First-principles data

iridium vanadium oxide (IrVO5) (space group C2/c, No. 15); r2SCAN+U; magnetic moment 0.00 μB/atom
strontium iron aluminum oxide (Sr2FeAl3O8) (space group P21, No. 4); r2SCAN+U (remark: the magnetic order is undecided); magnetic moment 0.00 μB/atom
TmNbO4 (space group C2/c); HSE06 (remark: 4f moments left out); magnetic moment 0.00 μB/atom
Sc8C3OS4 (space group R-3m, No. 166); PBEsol; magnetic moment 0.00 μB/atom
hafnium zirconium antimonide (HfZrSb) (space group P4/nmm, No. 129); r²SCAN; magnetic moment 0.00 μB/atom
Hf3MnPt12 intermetallic (space group P4/mmm, No. 123); r²SCAN (remark: the magnetic order is undecided); magnetic moment 0.30 μB/atom
Cs2Pd2Sn intermetallic (space group R-3m, No. 166); r2SCAN+rVV10 (remark: the magnetic order is undecided); magnetic moment 0.07 μB/atom
Ba2(CN2)Cl2 (space group C2/m); HSE06; magnetic moment 0.00 μB/atom
MgBe2As2 (space group P-3m1); HSE06; magnetic moment 0.00 μB/atom
magnesium vanadium oxide (Mg4VO5) (space group R-3m, No. 166); r2SCANh; magnetic moment 0.00 μB/atom
In2GeS (space group Cmcm, No. 63); r2SCAN+rVV10; magnetic moment 0.00 μB/atom
Au2BaSiSe4 (space group I222, No. 23); r²SCAN; magnetic moment 0.00 μB/atom